We ran transition-state theory on HSE06-D3(BJ)//r2SCAN+rVV10 on the reaction MoCl5 → MoCl4* + Cl* at a full inhibitor layer of bis(dimethylamino)dimethylsilane (bound by SiMe2(NMe2)2 + H* → SiC4H12N* + C2H7N; 2.0 per nm²), less one molecule per cell, on amorphous TiO2 with 4.1×10¹⁴ OH/cm² (at a gas pressure of 10 Pa, in a 1.46 nm² simulation cell) (remark: not checked against measurements; a product has no bond to the surface, and might desorb; from a constrained structure, not a true saddle; one patch of a glass that a learned potential made; the product can fall back, so it assumes a further step that takes 1 s; with estimated vibrations) and found that its log10 of the net turnover frequency in s⁻¹ at 250 °C, neglecting competing reactions is 3.5, its log10 of the net turnover frequency in s⁻¹ at 400 °C, neglecting competing reactions is 1.4 and its log10 of the net turnover frequency in s⁻¹ at 550 °C, neglecting competing reactions is -1.4.

When the reaction O-H* + Ru(EtCp)2 → O-Ru(EtCp)* + EtCpH (Ru(EtCp)2 = bis(ethylcyclopentadienyl)ruthenium) at a full inhibitor layer of benzotriazole (bound by benzotriazole + OH* → C6H4N3* + H2O; 2.1 per nm²), less one molecule per cell, on amorphous SiO2 with 4.1 OH per nm² (1.45 nm² cell, gas at 10 Pa) is calculated with transition-state theory on optB88-vdW//r2SCAN+rVV10 (remark: not checked against measurements; one patch of a glass that a learned potential made; the product can fall back, so it assumes a further step that takes 1 s; the reference layer relaxed to a lower form; the slab has a lower form; with estimated vibrations), the log10 of the net turnover frequency in s⁻¹ at 150 °C, neglecting competing reactions is -11.3, the log10 of the net turnover frequency in s⁻¹ at 250 °C, neglecting competing reactions is -10.1 and the log10 of the net turnover frequency in s⁻¹ at 350 °C, neglecting competing reactions is -8.3.

We ran transition-state theory on rev-vdW-DF2//r2SCAN+rVV10 on the reaction Ru(EtCp)2 → C14H17Ru* + H* (by C-H scission; Ru(EtCp)2 = bis(ethylcyclopentadienyl)ruthenium) at a full inhibitor layer of bis(dimethylamino)dimethylsilane (bound by SiMe2(NMe2)2 → SiC4H12N* + C2H6N*; 1.3 per nm²) on clean W(110) (at a gas pressure of 10 Pa, in a 1.48 nm² simulation cell) (remark: not checked against measurements; an unconfirmed saddle; assumes that the H is carried off; the inhibitors move aside, over an unknown barrier; with estimated vibrations) and found that its log10 of the net turnover frequency in s⁻¹ at 150 °C, neglecting competing reactions is -9.0, its log10 of the net turnover frequency in s⁻¹ at 250 °C, neglecting competing reactions is -7.6 and its log10 of the net turnover frequency in s⁻¹ at 350 °C, neglecting competing reactions is -6.7.

We ran transition-state theory on HSE06-D3(BJ)//r2SCAN+rVV10 on the reaction N-H* + PH3 → N-PH2* + H2 on amorphous Si3N4 with 4.3×10¹⁴ cm⁻² NH2 and 4.3×10¹⁴ cm⁻² NH (at a gas pressure of 10 Pa, in a 1.16 nm² simulation cell) (remark: r2SCAN+rVV10 missed its lab check on sticking probabilities; its edge-sharing tetrahedra may be unusually reactive; one patch of a glass that a learned potential made; the slab has a lower form) and found that its log10 of the net turnover frequency in s⁻¹ at 150 °C, neglecting competing reactions is -23.0, its log10 of the net turnover frequency in s⁻¹ at 250 °C, neglecting competing reactions is -18.5, its log10 of the net turnover frequency in s⁻¹ at 350 °C, neglecting competing reactions is -15.5 and its log10 of the net turnover frequency in s⁻¹ at 450 °C, neglecting competing reactions is -13.3.